[CCSD(T)//ωB97X-D3(BJ)] gas-phase ion-pair formation e⁻ + GeMe(NH2)3 → GeMe(NH2)2⁺ + NH2⁻ + e⁻ (remark: not checked against measurements): thermochemical threshold at 0 K = 8.98 eV
[ωB97M-V//ωB97X-D3(BJ)] dissociation of gaseous C5F10O⁻ into (CF3)2CFCO and CF3⁻, parent molecule: perfluoro(3-methyl-2-butanone) (remark: not checked against measurements): dissociation energy at 0 K = 3.21 eV
[HSE06 on r2SCAN geometries] amorphous mixed oxide of indium, gallium and zinc in the atomic proportions 4:2:3, Zn atom (bonded to 5 O at 1.92 to 2.38 Å), no defects, quench #6 (remark: such values missed their lab check; a learned potential made the glass): ⁶⁷Zn quadrupole coupling constant (C_Q) = -14.0 MHz
[rev-vdW-DF2] sublimation 1/2 Ta2(OiPr)8(OMe)2(s) → TaC13H31O5(g), P-1 molecular crystal with 1 formula unit in the primitive unit cell (remark: this method missed its lab check on differences between like compounds; this functional's sublimation energies depend on the pseudopotentials): static sublimation energy without vibrational contributions = 152.4 kJ/mol, enthalpy of sublimation at 298 K = 148.2 kJ/mol
[r2SCAN+rVV10] Co_4 on clean MgO(100), putative global minimum, unreacted with the surface (remark: this method missed its lab check): −E_form per atom of the adsorbed cluster, relative to isolated adatoms (positive = stable) = 1.04 eV, E_(N−1) + E1 − EN (adsorbed clusters and isolated adatom) = 1.87 eV, Eb = (E_slab + n E_atom − E_cluster/slab)/n = 2.64 eV, binding energy relative to separate adsorbed clusters of 2 and 2 atoms (positive if bound) = 2.34 eV
[r2SCAN on r2SCAN+rVV10 geometries] T-phase (P42/nmc) Hf0.5Zr0.5O2 (001) film with 6 layers of metal ions and vacuum on both sides, indices based on a 3.6 × 3.6 × 5.2 Å unit cell, alternating Hf/Zr layers, 1 substitution(s) of 2 Cl for one O per 26 Å² on each side (remark: not checked against measurements; the film left that phase as it relaxed, and what it became depends on the search): area-normalized excess energy ΔE/2A (average of both faces, relative to the crystal and free HCl and H2O at 0 K) = 0.552 J/m2, energy above the monoclinic bulk (space group P21/c), with HCl and H2O referenced to the free molecules at 0 K = 260.9 meV per cation, E(products) − E(reactants) per O replaced by 2 Cl when the clean slab reacts with HCl and liberates H2O = -1.399 eV, absolute vacuum-level difference between the two surfaces = 0.00 eV
[binary-encounter-Bethe (BEB) theory on Hartree-Fock orbitals with an ωB97M-V threshold] gaseous PH2(OSiMe3), name: (trimethylsiloxy)phosphine (remark: not checked against measurements): peak total electron-impact ionisation cross-section = 16.7 Å², electron impact energy at maximum σ_ion = 73 eV
[r2SCAN+rVV10] free-standing ZrO2 slab (parent phase: polar orthorhombic Pca21, orientation: (110), cation layers: 8), polarization along c, HF adsorbed on both sides, 1 per side per 37 Å² surface cell (remark: not checked against measurements; sensitive to the arrangement of H): absolute vacuum-level difference between the two surfaces = 0.00 eV, change in ionization potential relative to the bare film (from the bulk VBM, averaged over both surfaces) = 1.42 eV
[r2SCAN+rVV10] Ge(100)-(2×1), with one OH and one H on each dimer, and every OH on the same side of the row, band of the antisymmetric deformation of CH3 bonded to N (12 modes per cell) at the reacting site after the step O-H* + Hf(NMe2)4 → O-Hf(NMe2)3* + HNMe2, 1.3 nm² cell (remark: the product may have lower forms): harmonic wavenumber of the lowest mode in the band = 1441 1/cm, harmonic wave number of the uppermost mode in the band = 1508 1/cm, harmonic vibrational wavenumber for light polarised along the surface normal = 1485 1/cm, harmonic vibrational wavenumber for polarisation in the surface plane = 1479 1/cm
[RPBE//r2SCAN+rVV10] LaF3(0001), reaction La* + 3 F* + Hacnac(g) → La vacancy + LaF2(acnac)(g) + HF(g) (acnac = 4-iminopent-2-en-2-olate) at a top La atom (originally bonded to 9 F), periodic surface cell, 1.33 nm² in area (remark: r2SCAN+rVV10 missed its lab check on which materials etch): overall energy of reaction per atom etched = 3.22 eV
[HSE06 at r2SCAN's lattice] C in #227, B on a lattice site next to Be on a lattice site, q = 0, near-C_3v geometry: average distance between the defect B atom and 3 neighboring C atoms = 1.529 Å, average distance between the defect Be atom and 2 neighboring C atoms = 1.597 Å
[RPBE//rev-vdW-DF2] loss of one H atom from adsorbed MoO(OH)Cl2 to the Mo(111) surface, leaving MoO2Cl2* and H*: intrinsic activation energy of the surface step, from the adsorbed reactant = 0.93 eV
[r2SCAN-D4//ωB97X-D3(BJ)] gaseous NiO2⁻, quartet, anion of: nickel dioxide (remark: the doublet is spin-contaminated, so the true gap may differ much; a ground state's spin is unsure): doublet–quartet electronic energy gap (ED − EQ) = 0.04 eV
[r2SCAN on HSE06 geometries] ZrSiO4 in #141, Si vacancy, charge -1, spin 1/2, about C1 symmetry, nucleus: O with 1 O at 1.31 Å and 2 Zr at 2.20 to 2.32 Å, 1.31 Å from the atom with the most spin (remark: the state is in doubt; in a test radical the isotropic part was over 25% off the all-electron value): ¹⁷O A_iso = -40.5 MHz, ¹⁷O dipolar hyperfine coupling T (A∥ = a_iso + 2T) = -49.7 MHz
[HSE06 on r2SCAN geometries] amorphous mixed oxide of indium, gallium and zinc in the atomic proportions 2:1:2, O atom (bonded to 1 In, 2 Ga and 1 Zn; 3.74 Å from the defect) at an O vacancy (charge +2; the missing O was bonded to 2 In, 1 Ga and 1 Zn; nearest metals Ga at 2.1 Å, Zn at 2.4 Å, In at 2.4 Å, In at 2.6 Å and Ga at 3.2 Å) (remark: such values missed their lab check; a learned potential made the glass): C_Q(¹⁷O) = -2.65 MHz
[harmonic transition-state theory on rev-vdW-DF2] the reaction Al(N(CH3)2)(Cp)* → Al(N(CH3)2)* + (Cp)* on Al/Co-terminated CoAl(110) (remark: this method missed its lab check on barriers): log10 k_fwd (s⁻¹) at 200 °C = 9.2, log10 k_fwd (s⁻¹) at 300 °C = 10.0, log10 k_fwd (s⁻¹) at 400 °C = 10.6, base-10 logarithm of the per-site reverse rate constant in s⁻¹ at 300 °C and unit coverages = 9.9
[r²SCAN] Hf0.5Zr0.5O2 in the tetragonal P42/nmc phase, epitaxial constraint: polar phase (101), biaxial strain +1%, orientation of lowest energy for this phase, 1 SQS, Hf16Zr16O64 (remark: the same calculation in r2SCAN+rVV10 missed its lab check): one third of the trace of the static dielectric tensor at fixed strain = 77.1, out-of-plane static dielectric constant (constant strain, fourfold axis ~45° from the surface normal) = 62.1, smallest principal value of εr^S (static) = 17.4, intermediate principal clamped static permittivity ε^S = 97.8, largest principal low-frequency dielectric constant, clamped (fixed strain) = 116.2
[r2SCAN+rVV10] SiH3 adsorbate on a distorted, bare cubic TaN(100) slab, 0.65 intact molecules per nm² (remark: this method missed its lab check; the thin slab distorts; the surface is metastable, as it has a lower form; at best metastable, as a reacted form is lower in r2SCAN+rVV10): electronic adsorption energy ΔE_ads, exothermic negative = -2.97 eV
[CCSD(T)//PBE0-D3(BJ)] gas-phase reaction SeH2 + NH3 → SeH(NH2) + H2 (remark: not checked against measurements): molar enthalpy of reaction, Δ_rH_m, at 298 K = 107.5 kJ/mol
[DLPNO-CCSD(T)/CBS//B3LYP-D4 plus ωB97M-V/SMD solvation] aqueous-phase reaction of HF2⁻ with SiH2F-SiH3 (Si cluster model) that breaks the Si-Si bond, 3 additional explicit water molecules, 1 M etchant, associative pathway, not the lowest path found (remark: this method missed its lab check; rough, as a constrained structure stands in for a saddle): ΔG‡(25 °C, largest rise from reactants or any earlier minimum) = 81.6 kJ/mol
[LAK on r2SCAN geometries] amorphous InGaZnO4 generated with a cooling rate of 270 K/ps, O atom (bonded to 3 In and 1 Ga; 3.03 Å from the defect) at an O vacancy holding one H (charge -1; as H on metal; the missing O was bonded to 2 In and 1 Ga; nearest metals Zn at 1.7 Å, In at 2.0 Å, In at 2.5 Å, Zn at 3.0 Å and Ga at 3.5 Å) (remark: such values missed their lab check; a learned potential made the glass; it may ionize in a larger cell; metals trap two of the electrons, and in HSE06 such forms are almost never as stable as charge +1): C_Q(¹⁷O) = -2.31 MHz
[r2SCAN+rVV10] pristine W(110), reaction [S]* + Si2Cl6 → Cl* + [S]Si(SiCl3)Cl2* at a full inhibitor layer of butanethiol (bound by BuSH → C4H9* + S* + ½ H2; 2.7 per nm²), 1.48 nm² of surface per supercell (remark: an unconfirmed saddle): Bader charge of the reacting W atom at the transition state = 0.26 e, Bader charge of the reacting S atom at the transition state = -0.87 e, Bader charge of the reacting Si atom at the transition state = 1.70 e, Bader charge of the reacting Cl atom at the transition state = -0.62 e
[RPBE//r2SCAN+rVV10] bare Ru(0001), hexanethiol adsorbed, 1.01 nm² cell (remark: not checked against measurements): non-dissociative adsorption energy (negative if bound) = -0.32 eV
[r2SCAN+rVV10] rearranged configuration of a-Si3N4 with surface NH2 and NH after HF adsorption at 0.9 molecules/nm², periodic surface cell, 1.16 nm² in area (remark: a rebuilt layer, which a real surface needn't reach; from a provisional projection; one patch of a glass that a learned potential made): mean F-Si ICOHP for added fluorine bonded to 1 Si = -8.74 eV, mean ICOBI per F–Si bond, added F with 1 Si neighbors = 0.65
[unimolecular rate theory on ωB97M-V//PBE0-D3(BJ)] gaseous CHCCHCO, 10 Pa in 100 Pa of N2 (remark: this method missed its lab check on main-group rates; faster routes may be missing; the fastest channel needs a change of spin, so may be far slower): log10 of an upper bound on the summed rates of all one-step unimolecular decomposition channels in s⁻¹ at 100 °C = -14.4, log10 of an upper bound on the summed rates of all one-step unimolecular decomposition channels in s⁻¹ at 200 °C = -8.4, log10 of an upper bound on the summed rates of all one-step unimolecular decomposition channels in s⁻¹ at 300 °C = -4.6, log10 of an upper bound on the summed rates of all one-step unimolecular decomposition channels in s⁻¹ at 400 °C = -2.0, conservative (lower-bound) decomposition temperature, total one-step unimolecular rate of 0.01 s⁻¹ = 400 °C
[RPBE-D3//r2SCAN+rVV10] PH3 on am-SiO2 with a surface OH concentration of 4.1×10¹⁴ cm⁻², 0.69 intact molecules per nm² (remark: the same calculation in r2SCAN+rVV10 missed its lab check; one small patch, and a learned potential made the glass; the surface is metastable, as it has a lower form): electronic adsorption energy ΔE_ads, exothermic negative = -0.47 eV
[r²SCAN] W/W2N/W via interface, bcc (110) on both sides, with ≈10 Å of melt-quenched W2N, ground state among 3 small samples only, first-named layer at the bottom, close-packed rows parallel across the stack (remark: a learned potential made the glass; the film has reacted with the leads): net Bader charge per unit area of the lower W = 3.9 e/nm², W2N net Bader charge per unit interface area = -8.0 e/nm², net charge per unit area of the top W from Bader analysis = 4.2 e/nm²
[rev-vdW-DF2 on r2SCAN+rVV10 geometries] Si27C18O45H54 model of organosilicate glass (SiCOH) with a methyl-to-silicon ratio of 2:3, one Ar atom, most stable location in one simulation box, center-to-nearest-atom distance in undisturbed glass: 2.71 Å, shortest contact: Ar···H 2.83 Å (remark: not checked against measurements; the glass is a bond-switching model): gas insertion energy E_ins (w.r.t. the free gas, negative for binding) = -0.12 eV
[HSE06 on r2SCAN+rVV10 geometries] P42/nmc-phase Hf0.5Zr0.5O2 whose cation sites are 6.25% Sc and whose O sites are 1.56% vacant, the vacancies compensating the dopant, epitaxial constraint: polar phase (111), biaxial strain +3%, orientation of lowest energy for this phase, 1 SQS, Hf15Zr15Sc2O63 (remark: not checked against measurements; the tetragonal cell is distorted, and is tetragonal only on average): computed energy band gap (counting any defect levels) = 5.52 eV
[r2SCAN-D4//PBE0-D3(BJ)] gas-phase reaction [ZnH(NMe2)]2 → 2 ZnH(NMe2) (remark: not checked against measurements): dissociation enthalpy ΔH at 298 K = 136.1 kJ/mol
[r2SCAN-D4//ωB97X-D3(BJ)] dipolar dissociation (DD) channel e⁻ + SiH2FBr → H⁻ + [SiHFBr]⁺ + e⁻ (gas phase) (remark: not checked against measurements): thermochemical threshold at 0 K = 11.11 eV
[PBEsol on HSE06 geometries] 4H-SiC, antisite Si on the C sublattice next to a C vacancy, 4H polytype, charge +1, spin 1/2, on the quasi-cubic site of C and the quasi-cubic site of C, about C1 symmetry, nucleus: Si with 3 C at 1.87 to 1.92 Å and 1 Si at 2.56 Å, 3.3 Å from the atom with the most spin: net unpaired spin inside the atomic Voronoi polyhedron = 0.062 electrons